First-principles data

When Al1 As2 In2 Sb1 [Imm2] ((010) biaxial strain, ε = +1.2%) is calculated with HSE06 hybrid DFT, the computed direct gap Eg,dir is 0.770 eV.
When Nb1 Ti1 [Cmmm] is calculated with DFT (PBEsol), the density of states within about 0.2 eV of the Fermi energy is 1.721 states/eV per atom and the avg. Fermi velocity vF is 3.574 10⁵ m/s.
When CdIn2Se2Te2 [C2] (-3% uniaxial strain along [100]) is calculated with HSE06 hybrid DFT, the computed direct gap Eg,dir is 1.100 eV.
When La1 O6 Rb1 Sn2 [P4/mmm] (+1.5% (100) biaxial strain, out-of-plane dimension fixed) is calculated with DFT (PBEsol), the electron band mass is 0.18 mₑ.
We ran r2SCAN meta-GGA on K2 Nb1 O6 V1 [Fm-3m] (remark: doubtful) and found that its directionally averaged hole effective mass (harmonic mean) is 1.441 mₑ.
When Ge3 N16 Si6 Sn3 [P1] is calculated with r2SCAN meta-GGA, the computed band gap is 3.12 eV.
We ran PET-MAD-S 1.6+D3(BJ) (machine-learned potential) on As1 F8 Ta1 [Cmmm] and found that its formation energy is -2.75 eV per atom.
We ran DFT (PBEsol) on GeSi2C2Sn [Cm] (+0.5% uniaxial strain along [010]) and found that its density of states within about 0.2 eV of the Fermi energy is 0.107 states/eV per atom, its strain energy Es is 0.141 meV per atom and its uniaxial stress (+ tensile, − compressive) is 0.696 GPa.